| compound | symmetry | system | method | remark | result |
|---|---|---|---|---|---|
| short-circuited Pt(001)/PbTiO3(001)/Pt(001) capacitor with a tetragonal P4mm film | - | 17 cation planes thick, ending in TiO2, fcc Pt strained to fit the film, abrupt single-domain model | HSE06 band edges on the r2SCAN+rVV10 line-up | this method missed its lab check | n-type SBH (polarization away from the interface) 1.29 eV; electron Schottky barrier height with polarization pointing toward the interface 0.80 eV; hole injection barrier at the electrode from which the polarization points away 1.63 eV; p-type SBH (polarization into the interface) 2.12 eV |
| unsupported ultrathin film of alpha-phase Al2O3 (corundum, R-3c) consisting of 5 cation layers parallel to (0001) | - | indices in the a, b, c = 4.8, 4.8, 13.0 Å setting, adsorbate-free | r2SCAN+rVV10 | not checked against measurements | average cation Bader charge in cation layer 1 from the surface (averaged over both surfaces) 2.48 e; average cation Bader charge in cation layer 2 from the surface (averaged over both surfaces) 2.52 e; average cation Bader charge in cation layer 3 from the surface (averaged over both surfaces) 2.52 e |
| IrGe | Pnma, No. 62 | r2SCAN cell and atomic positions, with c > a > b | PBEsol + Boltzmann transport with a constant mean free path | the same calculation in r2SCAN missed its lab check; so anisotropic that a polycrystal's value can lie far from the mean | Hall carrier density at 295 K from the absolute value of the average Hall coefficient 4.32 ×10²² cm⁻³; Hall mobility at 295 K normalized to a 1 nm mean free path 1.30 cm2/V·s |
| m-HfO2 | - | Tc on Hf's site, net spin 1 μB at charge +2 and 2 μB at charge +1 | DFT (r2SCAN) | such values missed their lab check | emission FWHM at 0 K for electron capture in charge state +2 0.50 eV |
| gas-phase dissociative electron attachment e⁻ + Al(OiPr)3 → Al(OiPr)2 + OiPr⁻ | - | - | ωB97M-V//ωB97X-D3(BJ) | not checked against measurements | thermodynamic energy threshold E_thr at 0 K 3.36 eV |
| alpha-silicon nitride | P31c, No. 159 | substitutional C on the N site (CN), 2a site, CN = 3 (Si), d_avg = 1.73 Å | hybrid DFT (HSE06) | - | d_min(C–N), q = +1 1.65 angstrom; distance of the C atom from the lattice site, charge +1 0.60 angstrom; d_min(C–Si), q = 0 1.81 angstrom; distance of the C atom from the lattice site, charge 0 0.02 angstrom |
| tetragonal (P42/nmc) HfO2 with Al on 12.5% of the cation sites and compensating vacancies on 3.12% of the O sites | - | clamped to the polar phase's (111) plane at -2% biaxial strain, in its own lowest orientation, one quasi-random Hf28Al4O62 cell | r2SCAN+rVV10 | not checked against measurements; the tetragonal cell is distorted, and is tetragonal only on average | mean electronic dielectric constant 4.48 |
| amorphous gallium zinc oxide with an atomic Ga:Zn ratio of 1:2 | - | O atom (bonded to 3 Ga; 2.98 Å from the defect) at interstitial H (charge -1; as H on metal; nearest metals Zn at 1.6 Å, Zn at 1.7 Å, Zn at 2.9 Å, Ga at 3.0 Å and Zn at 3.2 Å) | HSE06 on r2SCAN geometries | such values missed their lab check; a learned potential made the glass; usually not the lowest form at this charge | ¹⁷O C_Q 6.24 MHz |
| H_i in a-In-Ga-Zn-O (In:Ga:Zn = 1:3:2) | - | -1 charge state, H–Ga and H–In bond lengths 1.77 and 1.91 Å, shortest H···O distance 2.54 Å | DFT (r2SCAN) | a learned potential made the glass; this method's wavenumbers just missed their lab check | harmonic ν_max of H 1503 cm^-1; H Bader charge -0.47 e |
| Si(001)-(2×1):H surface (termination intact outside the sites involved) | - | band of the antisymmetric Si-H stretch of SiH3 bonded to Ge (2 modes per cell) at the reacting site after the step SiH3CH3(g) → SiH3* + CH3* (at the two atoms of one dimer (bare Ge and bare Ge)), supercell cross-section 2.4 nm² | r2SCAN+rVV10 | the product may have lower forms | ω_harm (intensity-weighted mean) 2214 cm^-1; anharmonicity-corrected wavenumber (Morse model) 2137 cm^-1; ω_harm (D in place of H) 1600 cm^-1 |
| gas-phase dissociative electron attachment e⁻ + LaCl3(SMe2) → LaCl2(SMe2)⁻ + Cl | - | - | ωB97M-V//ωB97X-D3(BJ) | not checked against measurements; a ground state's spin is unsure | thermodynamic energy threshold E_thr at 0 K 4.91 eV |
| 2H-MoS2 | P63/mmc | Au on Mo's site | DD-RSH-CAM | - | q_max (stable charge states) 0.00 e |
| lone ruthenium (Ru) atom on free-standing pristine graphene, lattice stretched 2% in both in-plane directions | - | - | RPBE on r2SCAN+rVV10 geometries | the same calculation in r2SCAN+rVV10 missed its lab check | E_sheet + E_free atom − E_sheet+atom at the most stable site 1.17 eV |
| wurtzite-structure Al0.75Sc0.25N with 8.33% of its cation sites occupied by B | - | biaxially strained (+1%) (0001) film, single Al32Sc12B4N48 SQS, coherent polarization reversal through the layered hexagonal phase | DFT (LDA) | - | switched charge density along c divided by two (Ps) 115.3 μC/cm² |
| α-quartz silica | P3_221, No. 154 | C–O defect pair (C(Si)–O(i)), most stable geometry for each charge state | DD-r2SCAN | not checked against measurements | algebraically smallest eigenvalue of Pij, the elastic dipole tensor, in the 0 charge state (positive if the crystal expands) -9.6 eV; intermediate principal elastic dipole component, charge 0 (sign convention: positive = expansive) -5.4 eV; P1 in the 0 charge state (elastic dipole principal values ordered P1 ≥ P2 ≥ P3, positive for dilatation of the crystal) 10.6 eV |
| ionizing collision of an electron with a free TiCl(NH3) molecule producing Ti(NH3) + Cl⁺ + 2e | - | - | CCSD(T)//ωB97X-D3(BJ) | not checked against measurements; a ground state's spin is unsure | thermodynamic energy threshold E_thr at 0 K 17.58 eV |
| HfCl4 adsorbed on bare rutile TiO2(110) | - | coverage 0.87 per nm², intact | r2SCAN+rVV10 | at best metastable, as a reacted form is lower in r2SCAN+rVV10 | net charge of the adsorbed species by Bader partitioning 0.05 e; adsorption-induced change in vacuum level, ΔE_vac 1.18 eV |
| free-standing monolayer 1H-WSe2 with one Se vacancy in the upper face | - | in-plane supercell, number of atoms = 80 | HSE06+rVV10 on r2SCAN+rVV10 geometries | - | highest filled level relative to the vacuum (upper face) -5.60 eV; lowest empty level relative to the vacuum (upper face) -3.85 eV |
| gaseous SiF3Br | - | name: bromotrifluorosilane | r2SCAN-D4//ωB97X-D3(BJ) | not checked against measurements | adiabatic electron affinity 0.54 eV; VDE of the anion 2.79 eV |
| fluorosilicate glass (SiOF) with 7 atomic percent fluorine (model composition Si36F8O68) | - | one H2O molecule, transition-state structure in the ring of 7 Si and 7 O forming one cell's limiting constriction, whose centre lies 2.08 Å from the nearest atom of the undistorted network, shortest contact 2.17 Å from guest H to host O | r2SCAN+rVV10 | the glass is a bond-switching model; one of the path's saddles is unconfirmed, so the barrier may be too low | highest harmonic frequency from the guest-only partial Hessian 3850 cm^-1; ω_harm of the guest (2nd highest mode, fixed host) 3750 cm^-1; harmonic vibrational frequency of the guest's 3rd highest mode with the glass atoms frozen 1600 cm^-1; 4th highest harmonic frequency of the guest (host atoms fixed) 410 cm^-1; 5th highest harmonic frequency of the guest (host atoms fixed) 360 cm^-1; 6th highest harmonic frequency of the guest (host atoms fixed) 260 cm^-1 |
| pristine W(110) surface | - | reaction WF6 → WF5* + F* (dissociative adsorption), periodic surface cell, 1.13 nm² | transition-state theory on r2SCAN+rVV10 | this method missed its lab check on barriers; a barrierless path may exist | log10 k_ads→TS (k in s⁻¹) at 100 °C 11.1; log10 k_ads→TS (k in s⁻¹) at 200 °C 11.3; log10 k_ads→TS (k in s⁻¹) at 300 °C 11.5; log10 k_ads→TS (k in s⁻¹) at 400 °C 11.6 |
| amorphous indium gallium oxide with an atomic In:Ga ratio of 3:1 | - | Ga atom (with a share of the trapped electrons; neighbours O at 1.85, 1.87 and 1.97 Å; nearest metal Ga at 2.97 Å; 1.62 Å from the defect) at an O vacancy (charge 0; the missing O was bonded to 2 In and 1 Ga; nearest metals Ga at 1.6 Å, In at 2.0 Å, In at 2.2 Å, Ga at 3.0 Å and In at 3.5 Å) | DFT (r2SCAN) | such values missed their lab check; a learned potential made the glass | ⁷¹Ga quadrupolar coupling constant C_Q 15.2 MHz; asymmetry parameter η of the electric field gradient tensor 0.50 |
| cyclo[C(C(CH2)2)CH(O)CHC(CH2)CHCH]* on Ru(0001) | - | - | rev-vdW-DF2 | - | net charge of the adsorbed species by Bader analysis -1.17 e; adsorption-induced work function shift Δφ for a surface area of 1.59 nm² per adsorbate -0.67 eV; highest harmonic wavenumber of the adsorbate 3092 cm^-1 |
| O_i in a-Ga-Zn-O (Ga:Zn = 5:1) | - | at a site where it rests at charge 0 as a peroxide ion, with O bonded to Ga at 1.90 Å, and O bonded to Ga at 1.92 Å, Ga at 2.01 Å, Fermi level at the conduction band minimum, against ½O2 | DD-PBE0 | a learned potential made the glass; not checked against measurements, and a related check on crystals missed; one site in one model | E^f (q = 0) 1.25 eV; E^f (q = -2) -3.04 eV |
| O-deficient site (V_O) with added H close to the a-HfO2/a-InGaZn4O7 interface | - | 2.7 Å deep in a-InGaZn4O7, measured from interface 1 | DFT (r2SCAN) | one site in one model; includes a wider rearrangement of the stack; a lower structure may be missing; the passivant doesn't stay bonded at the defect; not checked against measurements | binding energy Eb referenced to an isolated H atom, positive for a bound state, for the Fermi level at the valence band maximum of amorphous InGaZn4O7 4.29 eV; energy required to remove the H atom to a free atom, with the Fermi level at midgap of amorphous InGaZn4O7 3.63 eV; binding energy of H relative to a free H atom (positive if bound), Fermi level at the CBM of amorphous InGaZn4O7 2.97 eV |
| gas-phase reaction AsH2(tBu) + NH3 → AsH2(NH2) + isobutane | - | - | PBE0-D3(BJ) | - | absolute wavenumber of the transition state's imaginary normal mode 641 cm^-1; d(N-H) of the breaking bond in the transition state 1.102 angstrom; d(As-C) of the breaking bond in the transition state 2.647 angstrom; forming C-H bond length in the transition state 1.731 angstrom; forming As-N bond length in the transition state 2.020 angstrom |
| AlOs | Pm-3m, No. 221 | no grain boundaries, completely diffuse surface scattering, orientation average | PBEsol + a Boltzmann size-effect model | not checked against measurements; its bulk resistivity comes from a calculation that missed its lab check | ρ_film (5 nm, 295 K) 11.7 μΩ·cm; ρ_film (10 nm, 295 K) 8.95 μΩ·cm; ρ_film (20 nm, 295 K) 7.50 μΩ·cm; ρ_film (50 nm, 295 K) 6.66 μΩ·cm |
| a single Cu adatom on Ta(110) with Al in a quarter of its top layer | - | - | r2SCAN+rVV10 | not checked against measurements; the added element's arrangement is assumed | lowest-barrier direction's hop activation energy 0.533 eV |
| a shorted capacitor of wurtzite AlN (0001) between Al-ended NiAl(001) electrodes | - | 8 cation planes thick, CsCl-type NiAl strained to fit the film, abrupt single-domain model, planes counted from the interface that the polarization points away from | r2SCAN+rVV10 | not checked against measurements; the electrode is strained by up to 6.0% | layer-averaged cation Bader charge (cation layer 1) 2.39 e; layer-averaged cation Bader charge (cation layer 2) 2.40 e; layer-averaged cation Bader charge (cation layer 3) 2.40 e; layer-averaged cation Bader charge (cation layer 4) 2.40 e; layer-averaged cation Bader charge (cation layer 5) 2.40 e; layer-averaged cation Bader charge (cation layer 6) 2.40 e |
| gaseous MoF⁺ | - | quintet, cation of: molybdenum monofluoride | ωB97X-D3(BJ) | - | Mo–F distance 1.833 angstrom |
| the reaction SiF2CH3* → CH3* + SiF2* on Ru/Si-terminated CsCl-type RuSi(110) | - | - | optB88-vdW//rev-vdW-DF2 | not checked against measurements | energy of reaction with all species adsorbed separately 0.62 eV |
| amorphous InGaZnO4 quenched at 270 K/ps | - | O atom (bonded to 2 In and 2 Ga; 3.80 Å from the defect) at interstitial H (charge +1; as a hydroxyl; nearest metals Zn at 2.4 Å, Zn at 2.5 Å, Zn at 2.6 Å, Ga at 2.6 Å and In at 2.6 Å) | DFT (r2SCAN) | such values missed their lab check; a learned potential made the glass | ¹⁷O C_Q 3.24 MHz; asymmetry parameter η of the electric field gradient tensor 0.27 |